First-principles data

Pd2Si3TiZr2 in Cmc21 by r²SCAN -> ΔHf -0.93 eV per atom